| Compound | Case | Method | Remark | In 1s binding energy shift without final-state effects, relative to the In average in the defect-free film [eV] | In 1s binding energy shift in the initial-state approximation, relative to the same atom without the defect [eV] |
|---|---|---|---|---|---|
| InGaZnO$_{4}$ (amorphous, quench rate = 3 K/ps) | In atom (bonded to 6 O; to 5 O without the defect; 2.70 Å from the defect) at interstitial H (charge +1; as a hydroxyl; nearest metals Zn at 2.4 Å, In at 2.6 Å, In at 2.7 Å, Zn at 2.9 Å and Zn at 3.0 Å) | r2SCAN | not checked against measurements; a learned potential made the glass; without the cell's charged background, about 0.2 eV higher per unit of positive charge; with the core hole its sign may differ | 0.07 | 0.03 |